Calculated properties

Calculations on Ta2TiN3 in Amm2 with PBEsol+DMFT yield a largest lasting moment of a d shell in the paramagnet of 0.162 μB, a largest instantaneous moment of a d shell of 1.427 μB and a mass enhancement of the quasiparticles of 1.113. With PBEsol+DMFT, we obtain for Ni2 Te1 in No. 63 (+1.5% (010) biaxial strain) a largest lasting moment of a d shell in the paramagnet of 0.172 μB, a largest instantaneous moment of a d shell of 1.013 μB and a mass enhancement of the quasiparticles of 1.594. With PBEsol+DMFT, we obtain for Ag2 Co3 Ru3 in No. 156 (remark: not the ground state) a largest lasting moment of a d shell in the paramagnet of 0.849 μB, a largest instantaneous moment of a d shell of 1.695 μB and a mass enhancement of the quasiparticles of 1.852. With PBEsol+DMFT, we obtain for B6 Hf2 Ti1 in No. 191 a largest lasting moment of a d shell in the paramagnet of 0.025 μB, a largest instantaneous moment of a d shell of 1.544 μB and a mass enhancement of the quasiparticles of 1.046. With PBEsol+DMFT, we obtain for Sn2 Ti1 Zr5 in No. 139 a largest lasting moment of a d shell in the paramagnet of 0.468 μB, a largest instantaneous moment of a d shell of 1.695 μB and a mass enhancement of the quasiparticles of 1.101. With PBEsol+DMFT, we obtain for Hf2 Nb1 O8 Sn1 in No. 35 a largest lasting moment of a d shell in the paramagnet of 0.761 μB and a largest instantaneous moment of a d shell of 1.471 μB. Calculations on FePtCoNi5 in P4/mmm with PBEsol+DMFT yield a largest lasting moment of a d shell in the paramagnet of 2.563 μB and a largest instantaneous moment of a d shell of 2.776 μB. Calculations on La1 Ni1 Sb2 in No. 129 (+1% (110) biaxial strain) with PBEsol+DMFT yield a largest lasting moment of a d shell in the paramagnet of 0.077 μB, a largest instantaneous moment of a d shell of 0.955 μB and a mass enhancement of the quasiparticles of 1.203. With PBEsol+DMFT, we obtain for C54 titanium digermanide in No. 70 (-1% (001) biaxial strain) a largest lasting moment of a d shell in the paramagnet of 0.078 μB, a largest instantaneous moment of a d shell of 1.639 μB and a mass enhancement of the quasiparticles of 1.112. Calculations on As2 Ca1 Ni2 in No. 164 with PBEsol+DMFT yield a largest lasting moment of a d shell in the paramagnet of 0.074 μB, a largest instantaneous moment of a d shell of 1.023 μB and a mass enhancement of the quasiparticles of 1.257. Calculations on Ag1 Al1 Mn2 O4 in No. 121 with PBEsol+DMFT (remark: not the ground state) yield a largest lasting moment of a d shell in the paramagnet of 4.818 μB and a largest instantaneous moment of a d shell of 4.837 μB. Calculations on Ge2 La1 Mn2 N1 in No. 65 (+2% (001) biaxial strain) with PBEsol+DMFT yield a largest lasting moment of a d shell in the paramagnet of 2.601 μB and a largest instantaneous moment of a d shell of 2.985 μB.